DFT results

- Bi<sub>4</sub>Zn<sub>3</sub>Ba<sub>3</sub> (space group Pnma): r²SCAN V/N 33.0 Å^3/atom
- WPtSe<sub>3</sub> (space group Pm): r2SCAN+rVV10 density ρ 9.35 g/cc, formation energy ΔE<sub>cp</sub> relative to the most competing phases 318 meV atom⁻¹, crystal binding energy relative to isolated atoms 4.73 eV/atom, DOS at E<sub>F</sub> 0.17 per eV per atom
- CrRuF8 (space group P-1): r2SCAN+U+rVV10 maximum atomic magnetic moment μ<sub>max</sub> 1.96 μB, μ<sub>0M</sub> 0.00 T, spin polarization ratio at the Fermi energy (absolute value) 100 %, lowest energy among non-FM spin configurations, referenced to FM -52 meV per magnetic atom
- Sr2RuIO6 (space group P21/c): r²SCAN V/N 14.6 Å^3/atom